Calculated properties

SrIrRhB2 (F222), 1 + 1 superlattice by PBEsol+DMFT -> largest lasting magnetic moment of any d shell in the paramagnetic regime 0.000 μ_B, largest instantaneous d-shell magnetic moment 1.198 μ_B, quasiparticle mass enhancement factor m*/mb 1.020
Ba3STeSe (P2/m), 1 + 1 superlattice by PET-OMAD-S (machine-learned potential) -> formation energy per atom -1.94 eV atom⁻¹
A15 V3Ir (Pm-3n) by MACE-MPA-0 (machine-learned potential) -> formation energy per atom -0.49 eV atom⁻¹
B4SbAsP2 (Pm), 1 + 1 superlattice by PET-OMat-S (machine-learned potential) -> polycrystalline transverse sound velocity 5.122 km s⁻¹, elastic-constant Debye temperature TD 698.0 K
SrCaNb2O6 (P4/mmm), 2 + 2 superlattice by DFT (PBEsol) -> formation energy per atom -2.87 eV atom⁻¹
SrPbBr (R-3m) by DFT (PBEsol) -> mass density 6.221 g/cm^3, mean NN distance 3.055 Å, unit cell dimension a 4.800 Å, mean interatomic distance between strontium and its 7 nearest neighbouring atoms 3.264 Å
LiPd2 (Fd-3m) by PET-MAD-S 1.6 (machine-learned potential) -> atomic volume 16.5 Å³ per atom
Ba2Pt2InSnGe4 (P4mm), 1 + 1 superlattice by DFT (PBEsol) -> K0 80 GPa